Calculated properties

Formula & Symmetry & Case & Functional & Remark & Result & experiment \\
\hline
rhombohedral Mg4Pt2Ag & No. 166 & -1.6% biaxial strain in the (0001) plane & r2SCAN & - & (0001) out-of-plane strain 1.612 % & - \\
α-B & - & - & HSEsol & - & calculated band-gap energy 2.03 eV & B (phase not stated): band gap 1.55 eV (298 K) \\
rhombohedral IrCu6 & No. 166 & +1% uniaxial strain along [0001] & PET-MAD-S 1.6 (machine-learned potential) & - & V/N 12.1 Å^3/atom & - \\
Ti4NbW3Cu4 & P-1 & at 5 GPa & r2SCAN & - & electronic density of states near the Fermi level (within about 0.4 eV) 0.620 states/eV per atom & - \\
tetragonal KMgAsO4 & No. 82 & - & HSEsol & - & V/N 17.3 Å^3/atom & - \\
rhombohedral CdZnTe2 & No. 160 & -3% biaxial strain in the (0001) plane, other dimensions held & bond-order (force field) & - & energy relative to the unstrained structure 16.34 meV per atom; half-trace of the in-plane stress tensor (compression negative) -3.148 GPa & - \\
tetragonal MgHfYAg & No. 99 & - & HSE06 & doubtful: it includes the strain energy of another functional's geometry & formation energy -0.03 eV atom⁻¹ & - \\
trigonal ScSnIO6 & No. 149 & - & PBEsol & - & V/N 12.3 Å^3/atom & - \\
rhombohedral C6H18Cr2N12 & No. 148 & +1.6% uniaxial strain along [1-100], other dimensions held & r2SCAN+rVV10 & - & highest spin magnetic moment among all atomic sites 2.699 μ_B; energy relative to the unstrained structure 0.240 meV per atom; stress along the uniaxial loading direction (positive for tension) 0.461 GPa & - \\
MgHg3Te4 & P-4m2 & - & r2SCAN & - & V/N 35.1 Å^3/atom & - \\
trigonal Hf2Mn4Al3 & No. 164 & spins ferromagnetic & MS-B86bl & - & electronic density of states near the Fermi level (within about 0.4 eV) 0.557 states/eV per atom; spin polarization near the Fermi level -74.87 %; highest spin magnetic moment among all atomic sites 1.636 μ_B & - \\
orthorhombic SrGaF5 & No. 71 & - & r2SCAN & - & formation energy -3.47 eV atom⁻¹ & - \\
tetragonal HgZn3Se4 & No. 115 & - & BLYP & without LO-TO splitting & maximum zone-center phonon frequency (no LO-TO splitting) 232 cm⁻¹ & - \\
BaAgSeF & P4/nmm & - & LDA & - & C13 59.16 GPa; C33 79.74 GPa; C44 38.73 GPa; ν_VRH 0.314; v_L (polycrystal) 4.047 km s⁻¹; isotropic aggregate V_S 2.107 km s⁻¹ & - \\
orthorhombic Y2MnCuSi4 & No. 38 & on the lattice of La2MnCuSi4 & r2SCAN & - & magnetization M 0.33 Bohr magnetons per atom & - \\
tetragonal MnFe2MgN & No. 123 & - & PBEsol & - & atomic orbital magnetic moment (most magnetic element) 0.033 μ_B; ν_VRH 0.269; v_L (polycrystal) 7.329 km s⁻¹; isotropic aggregate V_S 4.118 km s⁻¹; Debye temperature derived from elastic moduli 619.1 K & - \\